DFT results

La$_2$PdAgGe$_2$ (P$\bar{6}$m2, No. 187) / SevenNet-l3i5 (machine-learned potential) (remark: without LO-TO splitting) / ω$_{max}$(Γ): 173 1/cm
Ti$_2$Pt$_3$ (Cmcm, No. 63) / DFT-PBEsol (remark: without LO-TO splitting) / ω$_{max}$(Γ): 293 1/cm
TaWO$_4$ (Cm, No. 8) / rVV10 (remark: without LO-TO splitting) / ω$_{max}$(Γ): 693 1/cm
Hf2Zn2Ga (Cmmm) / PET-MAD-S 1.6 (machine-learned potential) (remark: without LO-TO splitting) / ω$_{max}$(Γ): 262 1/cm